Simulation summary

Q: What does r2SCAN+U+rVV10 give for CdI2-type cobaltous bromide?
A: The ΔE to next VB (same spin) is 0.00 eV.